4H-SiC:N (P63mc, [N] = 1.3×10²¹ cm⁻³, 2.78% of C sites) (periodic array of neutral dopants, site beside 4 Si (hexagonal), at the undoped r2SCAN lattice, site symmetry 3m) was studied in DFT-r2SCAN (remark: not checked against measurements; another form is close in energy, and other methods may prefer it), where its SOC-induced change in EF − E_CBM (undoped host, rigid-band approximation, same electron concentration) equals 0.000 eV.

the 4H polytype of SiC (P6₃mc) in which gallium occupies 1.56% of the silicon sites (7.6×10²⁰ dopants per cm³) (periodic array of neutral dopants, site beside 4 C (hexagonal), at the undoped r2SCAN lattice, site symmetry 3m) was studied in DFT-r2SCAN (remark: not checked against measurements; another form is close in energy, and other methods may prefer it), where its spin-orbit correction to the Fermi level's depth below the valence band maximum of the undoped host with rigid bands at the same hole density equals 0.004 eV.

Within r²SCAN on r²SCAN+rVV10 geometries, Ta-substituted 2H-MoSe2 (P63/mmc, 4.17% of Mo replaced, N_Ta = 6.7×10²⁰ cm⁻³) (bulk layered phase, periodic dopants (q = 0), cell fixed to the undoped r2SCAN+rVV10 lattice) (remark: not checked against measurements) is found to have a spin-orbit correction to the Fermi level's depth below the valence band maximum of the undoped host with rigid bands at the same hole density of 0.000 eV.

F-43m GaAs with [Be_Ga] = 1.4×10²¹ cm⁻³ (6.25% of Ga sites) (periodic dopants in the neutral charge state, lattice vectors of the r2SCAN-relaxed undoped host) was studied in DFT-r2SCAN (remark: not checked against measurements), where its spin-orbit correction to the Fermi level's depth below the valence band maximum of the undoped host with rigid bands at the same hole density equals 0.102 eV.

Ge-site-doped SiGe (F-43m) with 3.7×10²⁰ Tl atoms per cm³ (1.56% of that sublattice) (chemically ordered alloy, periodic neutral impurities, r2SCAN lattice of the undoped host) was studied in DFT-r2SCAN (remark: not checked against measurements), where its spin-orbit correction to the Fermi level's depth below the valence band maximum of the undoped host with rigid bands at the same hole density equals 0.053 eV.

Ge-site-doped SiGe (F-43m) with 8.7×10²⁰ B atoms per cm³ (3.7% of that sublattice) (chemically ordered alloy, periodic neutral impurities, r2SCAN lattice of the undoped host) was studied in DFT-r2SCAN (remark: not checked against measurements), where its spin-orbit correction to the Fermi level's depth below the valence band maximum of the undoped host with rigid bands at the same hole density equals 0.055 eV.

Within DFT-r2SCAN, SiGe (F-43m) with In on 6.25% of the Ge sites (1.5×10²¹ cm⁻³) (ordered alloy, periodic array of neutral dopants, at the undoped r2SCAN lattice) (remark: not checked against measurements) is found to have a spin-orbit correction to the Fermi level's depth below the valence band maximum of the undoped host with rigid bands at the same hole density of 0.056 eV.

GaAs (F-43m) with Ge on 6.25% of the Ga sites (1.4×10²¹ cm⁻³) (periodic array of neutral dopants, at the undoped r2SCAN lattice) was studied in DFT-r2SCAN (remark: not checked against measurements), where its SOC-induced change in EF − E_CBM (undoped host, rigid-band approximation, same electron concentration) equals -0.001 eV.

As-substituted 2H-WSe2 (P63/mmc, 1.56% of Se replaced, N_As = 5.0×10²⁰ cm⁻³) (bulk layered phase, periodic dopants (q = 0), cell fixed to the undoped r2SCAN+rVV10 lattice) was studied in r²SCAN on r²SCAN+rVV10 geometries (remark: not checked against measurements), where its spin-orbit correction to the Fermi level's depth below the valence band maximum of the undoped host with rigid bands at the same hole density equals -0.053 eV.

As-doped Si (Fd-3m, 3.9×10²⁰ cm⁻³, 0.781 at.% substitutional As) (periodic dopants in the neutral charge state, lattice vectors of the r2SCAN-relaxed undoped host) was studied in DFT-r2SCAN (remark: not checked against measurements), where its SOC-induced change in EF − E_CBM (undoped host, rigid-band approximation, same electron concentration) equals 0.000 eV.

3C-SiC (F-43m) with Ga on 0.926% of the Si sites (4.5×10²⁰ cm⁻³) (periodic array of neutral dopants, at the undoped r2SCAN lattice) was studied in DFT-r2SCAN (remark: not checked against measurements), where its spin-orbit correction to the Fermi level's depth below the valence band maximum of the undoped host with rigid bands at the same hole density equals 0.004 eV.

Within DFT-r2SCAN, ZnO in the P63mc structure containing 8.8×10²⁰ indium impurities per cubic centimeter on 2.08% of the zinc lattice positions (periodic dopants in the neutral charge state, lattice vectors of the r2SCAN-relaxed undoped host) (remark: not checked against measurements) is found to have a SOC-induced change in EF − E_CBM (undoped host, rigid-band approximation, same electron concentration) of 0.000 eV.

Within DFT-r2SCAN, the 3C polytype of SiC (F-43m) with tellurium substituting for 6.25% of the silicon at a dopant density of 3.0×10²¹ cm⁻³ (periodic dopants in the neutral charge state, lattice vectors of the r2SCAN-relaxed undoped host) (remark: not checked against measurements) is found to have a SOC-induced change in EF − E_CBM (undoped host, rigid-band approximation, same electron concentration) of 0.000 eV.

SiGe (F-43m) with Sb on 6.25% of the Ge sites (1.5×10²¹ cm⁻³) (ordered alloy, periodic array of neutral dopants, at the undoped r2SCAN lattice) was studied in DFT-r2SCAN (remark: not checked against measurements), where its SOC-induced change in EF − E_CBM (undoped host, rigid-band approximation, same electron concentration) equals 0.000 eV.

Within DFT-r2SCAN, SnO2 (P42/mnm) with H on 1.56% of the O sites (8.6×10²⁰ cm⁻³) (periodic array of neutral dopants, at the undoped r2SCAN lattice) (remark: not checked against measurements) is found to have a SOC-induced change in EF − E_CBM (undoped host, rigid-band approximation, same electron concentration) of -0.001 eV.

Within DFT-r2SCAN, SnO2 (space group P42/mnm) with 1.56% of the O atoms replaced by F (8.6×10²⁰ cm⁻³) (periodic dopants in the neutral charge state, lattice vectors of the r2SCAN-relaxed undoped host) (remark: not checked against measurements) is found to have a SOC-induced change in EF − E_CBM (undoped host, rigid-band approximation, same electron concentration) of -0.001 eV.